Computed values

Sc2TiN3 (space group Immm), on the lattice of Sc2ZrN3 by r²SCAN => lowest Γ-point phonon frequency excluding acoustic modes (imaginary reported as negative) 130.3 cm⁻¹
AuBr3 (space group No. 2), at 1.5 GPa by r²SCAN+D3(BJ) => lowest Γ-point phonon frequency excluding acoustic modes (imaginary reported as negative) 40.98 cm⁻¹
KCuTe (space group No. 63) by PBEsol => lowest Γ-point phonon frequency excluding acoustic modes (imaginary reported as negative) 13.50 cm⁻¹, direction-averaged optical dielectric constant 4.262, long-wavelength index of refraction (isotropic average) 2.064
KAsF4 (space group No. 5), -0.75% biaxial strain in the (001) plane by r²SCAN+D3(BJ)-ATM => lowest Γ-point phonon frequency excluding acoustic modes (imaginary reported as negative) 100.1 cm⁻¹, direction-averaged optical dielectric constant 2.175, long-wavelength index of refraction (isotropic average) 1.475
Cr2AlB (space group P63/mmc), -0.8% uniaxial strain along [11-20] by SevenNet-0 (machine-learned potential) => lowest Γ-point phonon frequency excluding acoustic modes (imaginary reported as negative) 73.22 cm⁻¹
Sc2GeSe (space group No. 166) by PBEsol => lowest Γ-point phonon frequency excluding acoustic modes (imaginary reported as negative) 154.8 cm⁻¹
Ta4Au (space group No. 69), -1% biaxial strain in the (010) plane by PET-OMAD-S (machine-learned potential) => lowest Γ-point phonon frequency excluding acoustic modes (imaginary reported as negative) 33.09 cm⁻¹
BeHgCd2S4 (space group No. 160) by SevenNet-l3i5 (machine-learned potential) => lowest Γ-point phonon frequency excluding acoustic modes (imaginary reported as negative) 24.08 cm⁻¹
BaIn2PbO6 (space group R-3) by PBEsol => lowest Γ-point phonon frequency excluding acoustic modes (imaginary reported as negative) 69.75 cm⁻¹, direction-averaged optical dielectric constant 4.059, long-wavelength index of refraction (isotropic average) 2.015
Cd2SeTe (space group P3m1) by SG4 => lowest Γ-point phonon frequency excluding acoustic modes (imaginary reported as negative) 24.79 cm⁻¹
Zr2Ti2GeSi (space group No. 99) by PET-OMat-S (machine-learned potential) => lowest Γ-point phonon frequency excluding acoustic modes (imaginary reported as negative) 123.4 cm⁻¹
ScAgCuIn (space group No. 216) by LDA => lowest Γ-point phonon frequency excluding acoustic modes (imaginary reported as negative) 109.6 cm⁻¹
Na3ClF2 (space group No. 164) by r²SCAN => lowest Γ-point phonon frequency excluding acoustic modes (imaginary reported as negative) 111.9 cm⁻¹
InGa3AlAs2Sb3 (space group No. 8) by HSE06 => lowest Γ-point phonon frequency excluding acoustic modes (imaginary reported as negative) 44.23 cm⁻¹
TaWSi2C4 (space group No. 156) by PBEsol => lowest Γ-point phonon frequency excluding acoustic modes (imaginary reported as negative) 70.08 cm⁻¹
L21 Co2FeAl, -1% biaxial strain in the (001) plane by EAM (force field) => lowest Γ-point phonon frequency excluding acoustic modes (imaginary reported as negative) 195.0 cm⁻¹